formula & case & functional & remark & result \\
\hline
free-standing (011) slab of polar orthorhombic (Pca21) HfO$_2$ with 12 cation layers & polar axis c, with 1 × (F⁻ added on the positive face and O replaced by F on the negative face) per 37 Å² cell & r2SCAN+rVV10 & the same calculation in HSE06 missed its lab check; the k-mesh can miss a band edge & depth of the bulk valence band maximum below the vacuum level of the positive polar face 8.82 eV; IP (bulk VBM, P⁻ surface) 6.55 eV \\
a free-standing (001) film of 6 cation layers cut from polar orthorhombic (Pca21) Hf0.5Zr0.5O2 & polar axis c, Hf and Zr in alternate planes, 1×2 cell, with 2 × (OH⁻ added on the positive face and H⁺ added on the negative face), doped with 1 Sr for Hf and 1 O vacancy per 53 Å² cell, dopants in the outermost cation layer at the polarization's positive face & r2SCAN+rVV10 & not checked against measurements; includes a lasting rearrangement of the host; sensitive to the arrangement of H; the k-mesh can miss a band edge & ionization potential (IP) on the positive-polarization side 7.06 eV; ionization energy (IE) at the face with negative polarization charge 5.54 eV; electron affinity E$_{vac}$ − E$_C$ on the side with positive bound polarization charge 3.21 eV; depth of the conduction band minimum below the vacuum level of the negative polar face 1.68 eV; calculated electronic band gap (counting any surface states) 3.9 eV \\
antipolar o-Hf$_{0.5}$Zr$_{0.5}$O$_2$ (001) film (Pbca, freestanding, 6 cation layers thick) & indexed on a 10.0 × 5.2 × 5.1 Å cell, Hf and Zr in alternate planes, with 2 H2O taken up on each face per 53 Å² cell & r2SCAN+rVV10 & the same calculation in HSE06 missed its lab check; sensitive to the arrangement of H; the k-mesh can miss a band edge & ionization energy (IE) from the bulk VBM to the mean vacuum level of the two faces 6.48 eV \\
a free-standing (110) film of 8 cation layers cut from monoclinic (P21/c) ZrO2 & with 3 NH3 taken up on each face per 39 Å² cell & r2SCAN+rVV10 & the same calculation in HSE06 missed its lab check; some molecules are loosely bound and turn easily; sensitive to the arrangement of H; the k-mesh can miss a band edge & ionization energy (IE) from the bulk VBM to the mean vacuum level of the two faces 5.55 eV \\
a free-standing (112) film of 6 cation layers cut from anatase (I41/amd) TiO2 & with 1 × (O replaced by 2 F) on each face per 29 Å² cell & r2SCAN+rVV10 & not checked against measurements; the k-mesh can miss a band edge & energy from the valence band maximum to the vacuum level (average of both surfaces) 8.75 eV; mean electron affinity of the two faces 6.00 eV; calculated electronic band gap (counting any surface states) 2.8 eV \\
unsupported w-ZnO(0001) film (P6_3mc, 2 cation layers) & 2×2 cell, with 2 × (F⁻ added on the positive face and H⁺ added on the negative face) per 36 Å² cell & HSE06 on r2SCAN+rVV10 geometries & not checked against measurements; sensitive to the arrangement of H; the k-mesh can miss a band edge & ionization potential (IP) on the positive-polarization side 7.54 eV; ionization energy (IE) at the face with negative polarization charge 5.94 eV; electron affinity E$_{vac}$ − E$_C$ on the side with positive bound polarization charge 4.28 eV; depth of the conduction band minimum below the vacuum level of the negative polar face 2.68 eV; calculated electronic band gap (counting any surface states) 3.3 eV \\
a free-standing (0001) film of 5 cation layers cut from α (corundum, R-3c) Ga2O3 & indexed on a 5.0 × 5.0 × 13.4 Å cell, bare & one-shot HSE06 on r2SCAN+rVV10 orbitals and geometries & this method missed its lab check; the k-mesh can miss a band edge & ionization energy (IE) from the bulk VBM to the mean vacuum level of the two faces 8.04 eV \\
a free-standing (001) film of 6 cation layers cut from θ (C2/m) Al2O3 & indexed on a 11.8 × 2.9 × 5.6 Å cell, at -2% biaxial strain, bare & r2SCAN+rVV10 & the same calculation in HSE06 missed its lab check; the k-mesh can miss a band edge & ionization energy (IE) from the bulk VBM to the mean vacuum level of the two faces 7.19 eV \\